Computed values

* alpha-Al2O3 in R-3c, Ge on Al's site next to a vacancy of Al, charge 0, spin 1, about C1 symmetry, nucleus: Ge with 6 O at 1.84 to 1.95 Å, part of the defect, 3.81 Å from the atom with the most spin: PBEsol on HSE06 geometries (remark: the ground state is unsure) nuclear quadrupole coupling constant C_Q of ⁷³Ge -6.80 MHz, net unpaired spin inside the atomic Voronoi polyhedron 0.000 electrons